Calculated properties

Q: What does ωB97M-V//r2SCAN+rVV10 give for the reaction In* + CF3COOH(g) → In(CF3COO)* + H* (on O) at a top In atom (originally bonded to 5 O) on bare bixbyite-type In2O3(111) (1.78 nm² cell) (remark: not checked against measurements; a state may be metastable)?
A: The ΔE of ligand uptake is -2.54 eV.

Q: What does RPBE//rev-vdW-DF2 give for MoOF4* + Si(CH3)3* → MoOF3* + SiF(CH3)3* on Mo(110) (remark: only an estimate, as no saddle converged)?
A: The activation energy Ea (reference: reactants adsorbed separately) is 0.58 eV.

Q: What does harmonic transition-state theory on optB88-vdW//rev-vdW-DF2 give for the reaction AlH2(dmap)* → AlH2* + dmap* on Al-terminated θ-CuAl2(001) (dmap: 1-dimethylamino-2-propoxide) (remark: the same calculation in rev-vdW-DF2 missed its lab check on barriers; DFT didn't follow the whole path)?
A: The log10 of the forward rate coefficient in s⁻¹ at 200 °C is 0.7, the log10 of the forward rate coefficient in s⁻¹ at 300 °C is 3.0, the log10 of the forward rate coefficient in s⁻¹ at 400 °C is 4.5, the log10 of the reverse rate constant in s⁻¹ at 300 °C, per site at unit coverages is 5.0 and the log10 of the reactive sticking coefficient at 300 °C is 0.0.

Q: What does HSE06 + Boltzmann transport with a constant relaxation time give for Au2La (P6/mmm, No. 191) (r2SCAN structure) (remark: the same calculation in r2SCAN missed its lab check on Hall coefficients for a constant mean free path; the lattice has imaginary phonons at 295 K in one or more functionals)?
A: The ordinary Hall coefficient for B ∥ a and ωcτ ≪ 1 at 295 K (RH < 0 for electrons) is 0.244 ×10⁻¹⁰ m³/C, the ordinary Hall coefficient R0 in the low-field limit (T = 295 K, H ∥ c, negative for electrons) is 0.108 ×10⁻¹⁰ m³/C and the low-field ordinary Hall constant at 295 K, averaged over field directions (positive if hole-like) is 0.199 ×10⁻¹⁰ m³/C.

Task: estimate the RPBE ΔSCF on r2SCAN+rVV10 geometries result for an Al atom (bonded to 3 C) of gaseous tris(tert-butyl)aluminium (Al(tBu)3) (isolated molecule) (remark: its lab check passed, but lacked some of these elements; its calibration, in a metal, may not carry over).
Answer: aluminum 2p3/2 ionisation energy referred to the vacuum level and calibrated against one measured line 78.65 eV

Q: What does HSE06 on r2SCAN geometries give for an O atom (bonded to 4 In at 2.09 to 2.39 Å) in amorphous In-Zn oxide (In:Zn = 5:1) (defect-free, quenched sample 2) (remark: such values missed their lab check; a learned potential made the glass)?
A: The ¹⁷O NMR quadrupolar coupling parameter C_Q is -1.19 MHz.

Task: estimate the HSE06 + Boltzmann transport with a constant mean free path result for Au5Sr (P6/mmm, No. 191) (r2SCAN structure) (remark: the same calculation in r2SCAN missed its lab check).
Answer: apparent carrier concentration from the magnitude of the mean Hall coefficient at 295 K 2.01 ×10²² cm⁻³ and 295 K Hall mobility per nm of MFP 2.38 cm² V⁻¹ s⁻¹

Task: estimate the PBEsol ΔSCF on r2SCAN+rVV10 geometries result for a C atom (bonded to H, C and N, and to Si of the surface) of intact adsorbed pyridine on bare C54-phase TiSi2(001) (coverage 0.64 per nm²) (remark: not checked against measurements; the thin slab distorts; the surface is metastable, as it has a lower form).
Answer: core-level C 1s binding-energy shift (relative to C bonded to H, N and C in gaseous pyridine, after adding the adsorbate-free surface's work function) -2.51 eV